{"formula": "4H-SiC", "sg": "P63mc", "case": "S on C's site next to Si on C's site, 4H polytype, charge +2, C1 symmetry, atom: the defect's Si, with 4 Si as neighbours", "xc": "r2SCAN", "on-site IFC along the stiffest principal axis (rest of the lattice fixed) [eV/Å²]": 30.7, "middle eigenvalue of the on-site force-constant matrix with all other atoms held fixed [eV/Å²]": 29.0, "self-force constant along the softest principal axis with the rest of the lattice frozen [eV/Å²]": 24.2}